Calculated properties

[WC] HfNbMo2Co4Si4 (Pm) (remark: doubtful: it includes the strain energy of another functional's geometry): energy of mixing from NbMoCo2Si2 and HfMoCo2Si2 in the Pmn21 structure = -0.867 meV/atom